Calculations on the aqueous conversion of [Bi(C2H6NO)(C2H8NO)(H2O)4]³⁺ (distorted pentagonal bipyramidal, singlet, ligand bound by 1 alcohol O, 1 alcohol OH and 1 amine N, protonated at amine N and coordinated alcohol O) to [Bi(C2H7NO)2(H2O)5]³⁺ (pentagonal bipyramidal, singlet, ligand bound by 1 alcohol O and 1 amine N, protonated at alcohol O and amine N) (balanced by liquid water; ligand, in any protonation state: ethanolamine) with PBE0-D3(BJ)/SMD//B3LYP-D4 with no outer waters (remark: not checked against measurements) yield a standard Gibbs energy change at 25 °C of 28.8 kJ/mol.

With ωB97M-V/SMD//B3LYP-D4 with no outer waters, we obtain for the aqueous conversion of [Te(PO4)(OH)5]²⁻ (octahedral, singlet, ligand bound by 1 phosphoryl O) to [TeO(HPO4)(OH)4]²⁻ (octahedral, singlet, ligand bound by 1 phosphoryl O, protonated at phosphoryl O) (balanced by liquid water; ligand, in any protonation state: phosphate) (remark: not checked against measurements) a standard Gibbs energy change at 25 °C of -7.4 kJ/mol.

Calculations on the aqueous conversion of [Zn(C2H6O7P2)(H2O)4] (octahedral, singlet, ligand bound by 2 phosphoryl O, protonated at alcohol O and phosphoryl O ×2) to [Zn(C2H6O7P2)(H2O)4] (trigonal bipyramidal, singlet, ligand bound by 1 phosphoryl O, protonated at alcohol O and phosphoryl O ×2) (ligand, in any protonation state: 1-hydroxyethane-1,1-diphosphonate) with ωB97M-V/SMD//B3LYP-D4 with no outer waters (remark: not checked against measurements) yield a standard Gibbs energy change at 25 °C of 21.3 kJ/mol.

Calculations on the aqueous conversion of [Ge(HPO4)(H2PO4)(OH)3(H2O)]²⁻ (octahedral, singlet, ligand bound by 2 phosphoryl O, protonated at phosphoryl O ×3) to [Ge(HPO4)2(OH)2]²⁻ (tetrahedral, singlet, ligand bound by 2 phosphoryl O, protonated at phosphoryl O ×2) (balanced by liquid water; ligand, in any protonation state: phosphate) with PBE0-D3(BJ)/SMD//B3LYP-D4 with no outer waters (remark: not checked against measurements) yield a standard Gibbs energy change at 25 °C of -20.2 kJ/mol.

Calculations on the aqueous conversion of [Sn(HPO4)(OH)(H2O)]⁻ (distorted trigonal pyramidal, singlet, ligand bound by 1 phosphoryl O, protonated at phosphoryl O) to [Sn(H2PO4)(OH)2]⁻ (trigonal pyramidal, singlet, ligand bound by 1 phosphoryl O, protonated at phosphoryl O ×2) (balanced by liquid water; ligand, in any protonation state: phosphate) with PBE0-D3(BJ)/SMD//B3LYP-D4 with no outer waters (remark: not checked against measurements) yield a standard Gibbs energy change at 25 °C of -5.5 kJ/mol.

With PBE0-D3(BJ)/SMD//B3LYP-D4 with no outer waters, we obtain for the aqueous conversion of [Ti(C6H5O3)(OH)(H2O)3]²⁺ (distorted octahedral, singlet, ligand bound by 1 carbonyl O and 1 phenolic O) to [TiO(C6H6O3)(H2O)4]²⁺ (octahedral, singlet, ligand bound by 1 phenolic O, protonated at carbonyl O) (balanced by liquid water; ligand, in any protonation state: maltolate) (remark: not checked against measurements) a standard Gibbs energy change at 25 °C of 9.4 kJ/mol.

Calculations on the aqueous conversion of [Ce(C10H12N2O8)(H2O)2] (distorted dodecahedral, singlet, ligand bound by 2 amine N and 4 carboxyl O) to [Ce(C10H12N2O8)(H2O)] (pentagonal bipyramidal, singlet, ligand bound by 2 amine N and 4 carboxyl O) (balanced by liquid water; ligand, in any protonation state: ethylenediaminetetraacetate) with r2SCAN-D4/SMD//B3LYP-D4 with no outer waters (remark: not checked against measurements) yield a standard Gibbs energy change at 25 °C of 14.4 kJ/mol.

With LC-ωPBE-D3(BJ)/SMD//B3LYP-D4 with no outer waters, we obtain for the aqueous conversion of [Ca(NO3)(OH)(H2O)5] (distorted pentagonal bipyramidal, singlet, ligand bound by 1 O) to [Ca(NO3)(OH)(H2O)4] (capped trigonal prismatic, singlet, ligand bound by 2 O) (balanced by liquid water; ligand, in any protonation state: nitrate) (remark: not checked against measurements) a standard Gibbs energy change at 25 °C of -2.7 kJ/mol.

With ωB97M-V/SMD//B3LYP-D4 with 12 explicit outer waters and a learned potential's vibrations, we obtain for the aqueous conversion of [HfCl3(H2O)4]⁺ (pentagonal bipyramidal, singlet) to [HfCl3(H2O)5]⁺ (dodecahedral, singlet) (balanced by liquid water) (remark: not checked against measurements; unsure by about 10 kJ/mol) a standard Gibbs energy change at 25 °C of 15.0 kJ/mol.

Calculations on the aqueous conversion of [Hg(C2HO4)(H2O)5]⁺ (octahedral, singlet, ligand bound by 1 carboxyl O, protonated at carboxyl O) to [Hg(C2HO4)(H2O)3]⁺ (trigonal bipyramidal, singlet, ligand bound by 2 carboxyl O, protonated at carboxyl O) (balanced by liquid water; ligand, in any protonation state: oxalate) with LC-ωPBE-D3(BJ)/SMD//B3LYP-D4 with no outer waters (remark: not checked against measurements) yield a standard Gibbs energy change at 25 °C of -9.5 kJ/mol.

Calculations on the aqueous conversion of [Hf(H2PO4)2(H2O)6]²⁺ (dodecahedral, singlet, ligand bound by 2 phosphoryl O, protonated at phosphoryl O ×4) to [Hf(H2PO4)2(H2O)5]²⁺ (square antiprismatic, singlet, ligand bound by 3 phosphoryl O, protonated at phosphoryl O ×4) (balanced by liquid water; ligand, in any protonation state: phosphate) with r2SCAN-D4/SMD//B3LYP-D4 with no outer waters (remark: not checked against measurements) yield a standard Gibbs energy change at 25 °C of 2.8 kJ/mol.

Calculations on the aqueous conversion of [Ce(SO4)(H2O)7]²⁺ (tricapped trigonal prismatic, singlet, ligand bound by 2 sulfuryl O) to [Ce(SO4)(H2O)7]²⁺ (square antiprismatic, singlet, ligand bound by 1 sulfuryl O) (ligand, in any protonation state: sulfate) with ωB97M-V/SMD//B3LYP-D4 with 12 explicit outer waters and a learned potential's vibrations (remark: not checked against measurements; unsure by about 10 kJ/mol) yield a standard Gibbs energy change at 25 °C of 5.0 kJ/mol.

With r2SCAN-D4/SMD//B3LYP-D4 with no outer waters, we obtain for the aqueous conversion of [La(C2O4)(OH)(H2O)5] (distorted dodecahedral, singlet, ligand bound by 2 carboxyl O) to [La(C2O4)(OH)(H2O)3] (trigonal prismatic, singlet, ligand bound by 2 carboxyl O) (balanced by liquid water; ligand, in any protonation state: oxalate) (remark: not checked against measurements) a standard Gibbs energy change at 25 °C of -4.0 kJ/mol.

Calculations on the aqueous conversion of [B(C2H3O2)2(OH)(H2O)] (tetrahedral, singlet, ligand bound by 2 carboxyl O) to [B(C2H3O2)(C2H4O2)(OH)2] (tetrahedral, singlet, ligand bound by 2 carboxyl O, protonated at carboxyl O) (balanced by liquid water; ligand, in any protonation state: acetate) with ωB97M-V/SMD//B3LYP-D4 with no outer waters (remark: not checked against measurements) yield a standard Gibbs energy change at 25 °C of -4.6 kJ/mol.

With PBE0-D3(BJ)/SMD//B3LYP-D4 with no outer waters, we obtain for the aqueous conversion of [Te(C6H6O7)(OH)2(H2O)] (distorted octahedral, singlet, ligand bound by 1 alcohol O and 2 carboxyl O, protonated at carboxyl O ×2) to [Te(C6H6O7)(OH)2] (square pyramidal, singlet, ligand bound by 1 alcohol O and 2 carboxyl O, protonated at carboxyl O ×2) (balanced by liquid water; ligand, in any protonation state: citrate) (remark: not checked against measurements) a standard Gibbs energy change at 25 °C of -16.9 kJ/mol.

With LC-ωPBE-D3(BJ)/SMD//B3LYP-D4 with no outer waters, we obtain for the aqueous conversion of [Au(C3H2O4)(OH)(H2O)] (square planar, singlet, ligand bound by 2 carboxyl O) to [Au(C3H3O4)(OH)2(H2O)] (square planar, singlet, ligand bound by 1 carboxyl O, protonated at carboxyl O) (balanced by liquid water; ligand, in any protonation state: malonate) (remark: not checked against measurements) a standard Gibbs energy change at 25 °C of 8.4 kJ/mol.

Calculations on the aqueous conversion of [Pb(C2H3O2)2(H2O)] (square pyramidal, singlet, ligand bound by 4 carboxyl O) to [Pb(C2H3O2)2(H2O)2] (square pyramidal, singlet, ligand bound by 3 carboxyl O) (balanced by liquid water; ligand, in any protonation state: acetate) with ωB97M-V/SMD//B3LYP-D4 with 12 explicit outer waters and a learned potential's vibrations (remark: not checked against measurements; unsure by about 10 kJ/mol) yield a standard Gibbs energy change at 25 °C of 2.0 kJ/mol.

Calculations on the aqueous conversion of [As(C4H3O6)(OH)]⁻ (trigonal pyramidal, singlet, ligand bound by 1 alcohol O and 1 carboxyl O, protonated at alcohol O) to [As(C4H3O6)(OH)(H2O)]⁻ (seesaw, singlet, ligand bound by 1 alcohol O and 1 carboxyl O, protonated at alcohol O) (balanced by liquid water; ligand, in any protonation state: L-tartrate) with ωB97M-V/SMD//B3LYP-D4 with no outer waters (remark: not checked against measurements) yield a standard Gibbs energy change at 25 °C of 14.9 kJ/mol.

Calculations on the aqueous conversion of [Ga(C3H4N2)2(OH)(H2O)3]²⁺ (octahedral, singlet, ligand bound by 2 ring N, protonated at ring N ×2) to [Ga(C3H4N2)2(OH)(H2O)2]²⁺ (trigonal bipyramidal, singlet, ligand bound by 2 ring N, protonated at ring N ×2) (balanced by liquid water; ligand, in any protonation state: pyrazole) with LC-ωPBE-D3(BJ)/SMD//B3LYP-D4 with no outer waters (remark: not checked against measurements) yield a standard Gibbs energy change at 25 °C of 7.2 kJ/mol.

With LC-ωPBE-D3(BJ)/SMD//B3LYP-D4 with no outer waters, we obtain for the aqueous conversion of [Hg(SO4)(OH)(H2O)2]⁻ (distorted seesaw, singlet, ligand bound by 1 sulfuryl O) to [Hg(SO4)(OH)]⁻ (linear, singlet, ligand bound by 1 sulfuryl O) (balanced by liquid water; ligand, in any protonation state: sulfate) (remark: not checked against measurements) a standard Gibbs energy change at 25 °C of -15.8 kJ/mol.

With PBE0-D3(BJ)/SMD//B3LYP-D4 with no outer waters, we obtain for the aqueous conversion of [Zr(C4H4O5)(OH)2(H2O)2] (distorted pentagonal bipyramidal, singlet, ligand bound by 1 alcohol OH and 2 carboxyl O, protonated at coordinated alcohol O) to [Zr(C4H4O5)(OH)2(H2O)] (octahedral, singlet, ligand bound by 1 alcohol OH and 2 carboxyl O, protonated at coordinated alcohol O) (balanced by liquid water; ligand, in any protonation state: L-malate) (remark: not checked against measurements) a standard Gibbs energy change at 25 °C of -5.6 kJ/mol.

With LC-ωPBE-D3(BJ)/SMD//B3LYP-D4 with no outer waters, we obtain for the aqueous conversion of [Bi(NH2OH)2(H2O)6]³⁺ (distorted dodecahedral, singlet, ligand bound by 2 O on N, protonated at amine N ×2) to [Bi(NH2OH)2(H2O)4]³⁺ (octahedral, singlet, ligand bound by 2 O on N, protonated at amine N ×2) (balanced by liquid water; ligand, in any protonation state: hydroxylamine) (remark: not checked against measurements) a standard Gibbs energy change at 25 °C of -10.7 kJ/mol.

With r2SCAN-D4/SMD//B3LYP-D4 with no outer waters, we obtain for the aqueous conversion of [Fe(C3H2O4)(OH)(H2O)2]⁻ (trigonal bipyramidal, quintet, ligand bound by 2 carboxyl O) to [Fe(C3H2O4)(OH)(H2O)3]⁻ (trigonal bipyramidal, quintet, ligand bound by 1 carboxyl O) (balanced by liquid water; ligand, in any protonation state: malonate) (remark: not checked against measurements) a standard Gibbs energy change at 25 °C of 24.6 kJ/mol.

With PBE0-D3(BJ)/SMD//B3LYP-D4 with no outer waters, we obtain for the aqueous conversion of [Zr(C4H2O4)(OH)2(H2O)2] (distorted octahedral, singlet, ligand bound by 2 carboxyl O) to [Zr(C4H2O4)(OH)2(H2O)5] (square antiprismatic, singlet, ligand bound by 1 carboxyl O) (balanced by liquid water; ligand, in any protonation state: maleate) (remark: not checked against measurements) a standard Gibbs energy change at 25 °C of 52.7 kJ/mol.

With ωB97M-V/SMD//B3LYP-D4 with no outer waters, we obtain for the aqueous conversion of [MoO(C4H4O6)(OH)(H2O)2] (distorted octahedral, doublet, ligand bound by 1 alcohol O and 1 carboxyl O, protonated at alcohol O and carboxyl O) to [MoO(C4H4O6)(OH)(H2O)] (trigonal bipyramidal, doublet, ligand bound by 1 alcohol O and 1 carboxyl O, protonated at alcohol O and carboxyl O) (balanced by liquid water; ligand, in any protonation state: L-tartrate) (remark: not checked against measurements) a standard Gibbs energy change at 25 °C of -12.3 kJ/mol.

With PBE0-D3(BJ)/SMD//B3LYP-D4 with no outer waters, we obtain for the aqueous conversion of [Sr(C3H3O4)(H2O)6]⁺ (dodecahedral, singlet, ligand bound by 2 carboxyl O, protonated at carboxyl O) to [Sr(C3H3O4)(H2O)5]⁺ (pentagonal bipyramidal, singlet, ligand bound by 2 carboxyl O, protonated at carboxyl O) (balanced by liquid water; ligand, in any protonation state: malonate) (remark: not checked against measurements) a standard Gibbs energy change at 25 °C of 3.2 kJ/mol.

With LC-ωPBE-D3(BJ)/SMD//B3LYP-D4 with no outer waters, we obtain for the aqueous conversion of [Pb(C3H4N2)2(H2O)2]²⁺ (distorted seesaw, singlet, ligand bound by 2 ring N, protonated at ring N ×2) to [Pb(C3H4N2)2(H2O)]²⁺ (trigonal pyramidal, singlet, ligand bound by 2 ring N, protonated at ring N ×2) (balanced by liquid water; ligand, in any protonation state: imidazole) (remark: not checked against measurements) a standard Gibbs energy change at 25 °C of -4.5 kJ/mol.

Calculations on the aqueous conversion of [Ce(CO3)(H2O)7]⁺ (capped square antiprismatic, doublet, ligand bound by 2 O) to [Ce(CO3)(H2O)6]⁺ (dodecahedral, doublet, ligand bound by 2 O) (balanced by liquid water; ligand, in any protonation state: carbonate) with PBE0-D3(BJ)/SMD//B3LYP-D4 with no outer waters (remark: not checked against measurements) yield a standard Gibbs energy change at 25 °C of -5.6 kJ/mol.

Calculations on the aqueous conversion of [Te(H2PO4)(OH)3] (seesaw, singlet, ligand bound by 1 phosphoryl O, protonated at phosphoryl O ×2) to [Te(H2PO4)(OH)3(H2O)] (square pyramidal, singlet, ligand bound by 1 phosphoryl O, protonated at phosphoryl O ×2) (balanced by liquid water; ligand, in any protonation state: phosphate) with ωB97M-V/SMD//B3LYP-D4 with no outer waters (remark: not checked against measurements) yield a standard Gibbs energy change at 25 °C of 9.5 kJ/mol.

With LC-ωPBE-D3(BJ)/SMD//B3LYP-D4 with no outer waters, we obtain for the aqueous conversion of [As(H2SiO4)(OH)2]⁻ (trigonal pyramidal, singlet, ligand bound by 1 O, protonated at O ×2) to [AsO(H3SiO4)(OH)]⁻ (trigonal pyramidal, singlet, ligand bound by 1 O, protonated at O ×3) (balanced by liquid water; ligand, in any protonation state: silicate) (remark: not checked against measurements) a standard Gibbs energy change at 25 °C of -0.4 kJ/mol.

Calculations on the aqueous conversion of [Zr(C2H4NO2)(OH)(H2O)4]²⁺ (pentagonal bipyramidal, singlet, ligand bound by 1 O on N and 1 carbonyl O, protonated at amide N) to [Zr(C2H4NO2)(OH)(H2O)5]²⁺ (dodecahedral, singlet, ligand bound by 1 O on N and 1 carbonyl O, protonated at amide N) (balanced by liquid water; ligand, in any protonation state: acetohydroxamate) with ωB97M-V/SMD//B3LYP-D4 with no outer waters (remark: not checked against measurements) yield a standard Gibbs energy change at 25 °C of 18.8 kJ/mol.

With ωB97M-V/SMD//B3LYP-D4 with 12 explicit outer waters and a learned potential's vibrations, we obtain for the aqueous conversion of [Ce(C6H15NO3)(H2O)5]³⁺ (tricapped trigonal prismatic, doublet, ligand bound by 3 alcohol OH and 1 amine N, protonated at coordinated alcohol O ×3) to [Ce(C6H15NO3)(H2O)4]³⁺ (dodecahedral, doublet, ligand bound by 3 alcohol OH and 1 amine N, protonated at coordinated alcohol O ×3) (balanced by liquid water; ligand, in any protonation state: triethanolamine) (remark: not checked against measurements; unsure by about 10 kJ/mol) a standard Gibbs energy change at 25 °C of 15.0 kJ/mol.